Calculated properties

With PBEsol on HSE06 geometries, we obtain for Mn_Ga in gallium nitride (GaN) (charge -1, spin 5/2, about C3v symmetry, nucleus: Ga with 4 N at 1.91 to 1.97 Å, 3.18 Å from the atom with the most spin, mean of 3 alike) (remark: the isotropic part lacks core polarization) a ⁶⁹Ga isotropic hyperfine coupling of 10.5 MHz and a dipolar hyperfine coupling T(⁶⁹Ga) (A∥ = A_iso + 2T) of 0.64 MHz.
With rev-vdW-DF2, we obtain for cyclo[CH2CH2CHCHCH] adsorbed on Mo/Si-terminated tetragonal MoSi2(110) (remark: this method missed its lab check) a formation energy referenced to gas-phase CH₄ and H₂ of 4.01 eV.
Calculations on an O vacancy with added 2 Cl near the interface of amorphous SiO2 on amorphous InGaZnO4 (0.8 Å into the amorphous InGaZnO4 from interface 1) with HISS (remark: one site in one model; includes a wider rearrangement of the stack; its depth differs with its charge; the same calculation in HSE06 missed its lab check) yield a (+2/0) charge transition level above the VBM of amorphous InGaZnO₄ of 1.58 eV.
With ωB97M(2)//PBE0-D3(BJ), we obtain for the gas-phase reaction ReCp(CO)2(NCMe) → ReCp(CO)(NCMe) + CO (NCMe: acetonitrile) (remark: not checked against measurements; a ground state's spin is unsure) a bond dissociation enthalpy, ΔH_298 of 280.6 kJ mol⁻¹.
With transition-state theory on r2SCAN+rVV10, we obtain for the reaction O-H* + Hf(NMe2)4 → O-Hf(NMe2)3* + HNMe2 (Hf(NMe2)4 = tetrakis(dimethylamido)hafnium) at a full inhibitor layer of pivalic acid (bound by tBuCOOH + OH* → C5H9O2* + H2O; 2.8 per nm²), less one molecule per cell, on amorphous SiO₂ with 4.1 OH/nm² (1.45 nm² cell, gas at 10 Pa) (remark: not checked against measurements; one patch of a glass that a learned potential made; the slab has a lower form; with estimated vibrations) an Arrhenius activation energy for desorption of the gaseous product at 250 °C of 0.64 eV, a log10 of the pre-exponential factor for product desorption in s⁻¹ at 250 °C of 16.8 and a log10 of the rate coefficient for desorption of the gaseous product in s⁻¹ at 250 °C of 10.6.
Calculations on one Kr atom in a-ZrO₂ (at one cell's lowest site, centred 1.62 Å from the nearest atom of the undisturbed glass, closest contact Kr to O 2.70 Å) with PBE0-D3(BJ) on r2SCAN+rVV10 geometries (remark: not checked against measurements; a learned potential made the glass; bonds of the glass change) yield a gas insertion energy E_ins (w.r.t. the free gas, negative for binding) of 2.47 eV.
With DFT-r2SCAN, we obtain for substitutional Cu on the Ti site in amorphous Ti₄₂Si₈N₅₀ (mean over sites) (remark: not checked against measurements; a learned potential made the glass) a substitution energy relative to bulk Cu and bulk Ti of 2.69 eV.
Calculations on one N2 molecule in hydrogenated amorphous silicon-carbon alloy (a-SiC:H) with 42 at.% H (model composition Si₄₀C₄₄H₆₀) (at one cell's bottleneck, centred 1.39 Å from the nearest atom of the undisturbed glass, closest contact N to H 2.11 Å) with transition-state theory on r2SCAN+rVV10 (remark: not checked against measurements; the glass is a bond-switching model; uncertain by an order of magnitude or more; a real film may be far more permeable) yield a log10 of that cell's dilute-gas permeability in mol/(m s Pa) at 25 °C of -34.3, a log10 of that cell's dilute-gas permeability in mol/(m s Pa) at 200 °C of -27.2 and a log10 of that cell's dilute-gas permeability in mol/(m s Pa) at 400 °C of -23.5.
Calculations on O at the coincidence interface of Ru(0001) with Ti-terminated TiN(111) (most stable site, one solute atom per 1.01 nm², matched at 16:13 surface cells, rotated by 13.9°, TiN strained by 0.3% and 0.3%) with DFT-r2SCAN (remark: an idealized interface, with no sites tried inside the TiN) yield a minimum O-Ti distance from the solute of 2.02 Å, a minimum O-Ru distance from the solute of 2.21 Å, a minimum O-N distance from the solute of 2.70 Å, a Bader charge of the O solute of -1.24 e and a Voronoi atomic volume of segregated O of 9.8 Å³.
Calculations on the reaction Ru(EtCp)2* → Ru(cyclo[C(CHCH3)CHCHCHCH])(EtCp)* + H* on Ru(0001) precovered with 5.0 O per nm² (1.59 nm² cell) with harmonic transition-state theory on r2SCAN+rVV10//rev-vdW-DF2 (remark: the same calculation in rev-vdW-DF2 missed its lab check on clean surfaces' barriers; the barrier may be too high, as the path starts above the reactants' lowest state; any barrier to entering the layer is left out; may be too fast, as any rise to the separated fragments isn't counted) yield a decadic logarithm of the reactive sticking coefficient at 300 °C in the absence of blocking by the layer of 0.0.
With r2SCAN+rVV10//rev-vdW-DF2, we obtain for SiHI₂* dissociation to SiHI* + I* over the Ru/Si-terminated CsCl-type RuSi(110) slab (remark: the same calculation in rev-vdW-DF2 missed its lab check) a transition-state energy relative to the adsorbed reactant of 0.38 eV.
Calculations on Zn migration by the vacancy mechanism in HfN in Fm-3m (on N's site, paired with a vacancy of N) with RPBE on r2SCAN geometries (remark: the same calculation in r2SCAN missed its lab check) yield an Ea for diffusion at constant cv of 3.04 eV.
Calculations on the decomposition of surface-bound CH₃CH₂I to surface-bound CH₂CH₂I and hydrogen adatom on Ni(111) with optB88-vdW//rev-vdW-DF2 (remark: the same calculation in rev-vdW-DF2 missed its lab check; further bonds break past the saddle) yield a transition-state energy relative to the adsorbed reactant of 0.99 eV and an ETS − E(gas-phase reactant) of -0.12 eV.
Calculations on tantalum nitride (TaN) in P6̄m2 (WC-type structure, in compression along [0001], other stresses relaxed) with DFT-r2SCAN (remark: past the first instability in r2SCAN) yield a true compressive stress at 22% compression of 310.5 GPa, a true compressive stress at 24% compression of 350.1 GPa, a true compressive stress at 25% compression of 356.1 GPa, a true compressive stress at 25.5% compression of 352.2 GPa and a true compressive stress at 26% compression of 327.1 GPa.
Calculations on interstitial F in amorphous In-Zn oxide (In:Zn = 1:2) (charge -1, as a fluoride ion, with F bonded to Zn at 1.97 Å, Zn at 2.05 Å, Zn at 2.40 Å) with DFT-r2SCAN (remark: a learned potential made the glass) yield a highest harmonic wavenumber of the defect with the host atoms frozen of 370 cm-1 and a Bader charge of that F of -0.79 e.
Calculations on Liᵢ in hafnium oxide (HfO₂) in P4₂/nmc with DFT-r2SCAN (remark: this charge state isn't settled; may be far off, from a poor partition) yield a Q_Bader(Li), q = -1 of 0.85 e.
Calculations on single Mo atom on free-standing monolayer 1H-WS₂ with a V_WS6 vacancy complex (one W and its six S neighbours missing) with RPBE on r2SCAN+rVV10 geometries (remark: the same calculation in r2SCAN+rVV10 missed its lab check; the empty opening is metastable) yield an adsorption energy at the most stable site, relative to the isolated atom (positive = bound) of 6.75 eV, a saddle-point energy for passing through, measured from the free-atom limit of -6.33 eV, an energy of the most strongly bound site measured from the adatom state on the pristine sheet of -6.43 eV and a transition-state energy of through-layer migration, adatom on the pristine layer as reference of -6.02 eV.
With TASK on r2SCAN geometries, we obtain for GaN (P63mc) with Ge on 6.25% of the N sites (2.7×10²¹ cm⁻³) (periodic array of neutral dopants, at the undoped r2SCAN lattice, no spin-orbit coupling) (remark: not checked against measurements; the valence band edge is ill-defined) a calculated mean energy of the third-lowest majority-spin impurity band in the gap (above the valence band edge) of 1.43 eV, a calculated bottom of the third-lowest majority-spin impurity band in the gap (above the valence band edge) of 0.75 eV, a calculated top of the third-lowest majority-spin impurity band in the gap (above the valence band edge) of 2.01 eV, a filling of the third-lowest majority-spin impurity band in the gap of 81 %, a share on Ge of the third-lowest majority-spin impurity band in the gap of 33 % and a share on Ge's neighbors of the third-lowest majority-spin impurity band in the gap of 28 %.
Calculations on dissociation of adsorbed SiCl₃N(CH₃)₂ into SiCl₂N(CH₃)₂* and Cl* on Si-terminated NiSi₂(111) with rev-vdW-DF2 (remark: not checked against measurements) yield a reaction energy E_rxn, non-interacting separate adsorbates of -0.82 eV.
With RPBE on rescaled r2SCAN geometries, we obtain for one additional C atom incorporated in an amorphous Ta₂N matrix (in one cell, at the highest saddle of the easiest endless path, with nearby atoms Ta 2.00, Ta 2.03, Ta 2.18, Ta 2.42 Å away, without zero-point energy) (remark: not checked against measurements; an unconverged hop may be higher; for H in metallic glasses such barriers are mostly above the measured ones; a learned potential made the glass) an activation energy of permeation (per atom, from diamond) of 1.78 eV and an Ea,diff of 2.76 eV.
Calculations on an antiparallel bilayer of PtSe2 in AbC AcB stacking (at +4% biaxial strain, sites lettered from the bottom, anions in capitals) with rev-vdW-DF2 (remark: not checked against measurements) yield a valence-band maximum (VBM) vs. vacuum above the slab of -5.237 eV and a CBM vs. vacuum (top surface) of -4.907 eV.
Calculations on adsorbed NH₂ on clean AlN(101̄0) (coverage 1.08 per nm², intact) with r2SCAN+rVV10 yield an adsorbate net charge from Bader analysis of -0.83 e, an adsorption-induced change in vacuum level, ΔE_vac of -0.53 eV and an adsorbate spin magnetic moment from Hirshfeld partitioning (absolute value) of 0.01 Bohr magnetons.
Calculations on the binding of HSO₄⁻ to [TaO(OH)₃(H₂O)₂] in water with uptake of one H⁺ to form [Ta(SO₄)(OH)₃(H₂O)₂] and H₂O (ligand, in any protonation state: sulfate) with LC-ωPBE-D3(BJ)/SMD//B3LYP-D4 with no outer waters and a literature proton hydration energy (remark: not checked against measurements, and ωB97M-V/SMD's mean absolute error on binding constants is 8.1 log units) yield a common logarithm of the reaction equilibrium constant at 25 °C of 9.3.
Calculations on the Ag_Zn-Znᵢ associate in zinc oxide (ZnO) (charge +1, atom: O with 4 Zn at 1.94 to 2.31 Å and 1 Ag at 2.12 Å, 2.1 Å from the defect) with r2SCAN ΔSCF (remark: such values missed their lab check) yield an O 1s binding energy shift with respect to the pristine bulk of -0.17 eV, an O 1s initial-state CLS vs. defect-free bulk of 0.11 eV and a core-hole screening component of the oxygen 1s XPS chemical shift vs. the defect-free crystal of -0.28 eV.